DD-PBE0 run on F interstitial in amorphous Ga-Zn-O (Ga:Zn = 1:5), averaged across sites (remark: a learned potential made the glass; not checked against measurements; a lower hop is often missed; one hop doesn't show how mobile it is) finished: lowest single-hop barrier (charge -1, F moves to another place) = 0.81 eV